TaTi5C3N3 [P4mm] was studied in hybrid DFT (HSE06), where its E_f equals -1.39 eV/atom.
Within r2SCAN+SOC, AgCu [R-3m] is found to have an E_f of 0.15 eV/atom.
Within hybrid DFT (HSE06), RbAgC2 [P4/mmm] (remark: doubtful: it includes the strain energy of another functional's geometry) is found to have an E_f of 0.34 eV/atom.
CuBiZrS4 [Imma] was studied in PET-OMat-S (machine-learned potential), where its E_f equals -0.82 eV/atom.
Within DFT-LDA, As4Ge3 [I-43d] (remark: doubtful: it includes the strain energy of another functional's geometry) is found to have an E_f of 0.20 eV/atom.
Within DFT (r2SCAN), Cl3H4NSn [R3] is found to have an E_f of -0.81 eV/atom.
Within MS1, Mg6O8Sn [Fm-3m] is found to have an E_f of -2.58 eV/atom.
Within vdW-DF-C09, Cl2H4O2Sr [C2/m] is found to have an E_f of -1.69 eV/atom. When Cl2H4O2Sr (C2/c) is measured, the formation enthalpy is -1436 kJ/mol (single crystal).
Li4Zn4As3P [Cm] was studied in MACE-MPA-0+D3(BJ) (machine-learned potential), where its E_f equals -0.51 eV/atom.
Within hybrid DFT (HSE06), MgCdSi2P4 [I-4] is found to have an E_f of -0.39 eV/atom.
V2Co3 [I4/mmm] was studied in DFT (r2SCAN), where its E_f equals -0.04 eV/atom.
Br4HgK2 [C2/m] was studied in r2SCAN+D3(BJ)-ATM (remark: doubtful: it includes the strain energy of another functional's geometry), where its E_f equals -1.52 eV/atom. Measurements on Br4HgK2 (phase not stated) find a formation enthalpy of -963.6 kJ/mol.
AgBi2CuO4 [C2/m] was studied in DFT (PBEsol), where its E_f equals -0.81 eV/atom.
AsB5N2P2 [R3m] was studied in r2SCAN+SOC, where its E_f equals -0.20 eV/atom.
Within rVV10, ordered SrBr0.75Cl0.25I [P1] is found to have an E_f of -2.26 eV/atom.
Within DFT (PBEsol), NaPt2Te3 [R-3m] is found to have an E_f of -0.47 eV/atom.